Simulation summary

Formula, Space group, System, Functional, Remark, Result
BaMg4Sn2Si, P4/mmm, -, PET-MAD-S 1.6 (machine-learned potential), -, second-order elastic constant C44 34.01 GPa; Poisson's ratio (Hill) 0.196; longitudinal wave velocity of the polycrystalline aggregate 4.748 km s⁻¹; aggregate shear-wave velocity VS 2.919 km s⁻¹; Debye temperature from elastic constants 323.3 K
SbAsV2O8, P2, -, HSE, -, formation energy -1.91 eV per atom
LaNiAl4Ge2, "R-3m, No. 166", "+2% (0001) biaxial strain, out-of-plane dimension fixed", v2-sregTM, -, D(E) averaged from about 0.2 eV below to about 0.2 eV above EF 0.235 states/eV per atom
ordered SrPdSb0.5As0.5, "C2/m, No. 12", -, optB88-vdW, -, volume 26.1 Å³ per atom
wurtsalt ZnZrN2, P3m1, -, r²SCAN, -, volume 12.3 Å³ per atom
Sb2O2S, Pnnm, -, HSE, -, theoretical band-gap energy 1.23 eV
LaZnAsN, "R3m, No. 160", -, GGA-PBEsol, -, orientationally averaged ρλ figure of merit 15.72 10⁻¹⁶ Ω m²; in-plane ρλ product 14.93 10⁻¹⁶ Ω m²; product of resistivity and electron mean free path along the c direction 17.59 10⁻¹⁶ Ω m²; Poisson's ratio (Hill) 0.370; longitudinal wave velocity of the polycrystalline aggregate 4.248 km s⁻¹; aggregate shear-wave velocity VS 1.932 km s⁻¹
Ba3Ca4O7, "Immm, No. 71", -, r²SCAN, -, volume 17.2 Å³ per atom
ordered Sn0.125Ge0.25Si0.625, "P-42m, No. 111", -1% [001] uniaxial strain, HSE, -, "theoretical direct gap Eg,dir 0.632 eV"
HfZrGe, "P4/nmm, No. 129", -, r²SCAN, -, lowest ω_opt(Γ) (< 0 if imaginary) 100.0 cm⁻¹
LiCdSBr, "P3m1, No. 156", -, GGA-PBEsol, -, "lowest ω_opt(Γ) (< 0 if imaginary) 43.30 cm⁻¹; average high-frequency dielectric constant 4.387; κl,avg (300 K) 5.084 W m-1 K-1; lattice thermal conductivity perpendicular to the c axis at 300 K 5.546 W m-1 K-1; c-axis lattice thermal conductivity at 300 K 4.162 W m-1 K-1; isotropic average of the lattice thermal conductivity tensor at 300 K in the absence of isotopic disorder 5.168 W m-1 K-1"
K2CaTiS4, P2/m, -, r²SCAN, without LO-TO splitting, maximum zone-center phonon frequency (no LO-TO splitting) 312 cm⁻¹